Computed values

| Crystal | Symmetry | Theory | Remark | Enthalpy of formation [eV/atom] |
|---|---|---|---|---|
| antiperovskite Sc₃InN | - | PBEsol | - | -1.2 |
| Li₄SnSiS₆ | Cm | HSE06 | doubtful: it includes the strain energy of another functional's geometry | -1.1 |
| NiZr₄N₅ (nickel zirconium nitride) | I4/m | LDA | doubtful: it includes the strain energy of another functional's geometry | -1.9 |
| Ca₄AgGeN₂ | Amm2 | MACE-MPA-0 (machine-learned potential) | - | -0.7 |
| Cu₆ZnO₈ (copper zinc oxide) | Fm3̄m | PBEsol | - | -0.7 |
| Ag₂SnP₂ (silver tin phosphide) | P3̄m1 | PBEsol | - | 0.1 |
| La₂CoAg intermetallic | P2/m | r²SCAN | - | -0.1 |
| YScCu₂O₂Se₂ | P4mm | PBEsol | - | -2.0 |
| Na₂HgSnSSe₃ | Cm | optB88-vdW | - | -0.7 |
| HfFeHg₄ intermetallic | F4̄3m | mBEEF | - | 0.5 |
| Mg₂Pb₂S₃Se | Cmm2 | LDA | - | -0.8 |
| Pb₃MgS₄ (lead magnesium sulfide) | P4/mmm | optB88-vdW | doubtful: it includes the strain energy of another functional's geometry | -0.9 |